Simulation summary

B transport along the (11-22)/[1-100] symmetric tilt grain boundary in hexagonal close-packed Ru was studied in r²SCAN (remark: this method missed its lab check), where its migration barrier of the interstitial B (along [1-100]) equals 2.91 eV and its migration barrier of the interstitial B (along [11-2-3]) equals 2.22 eV.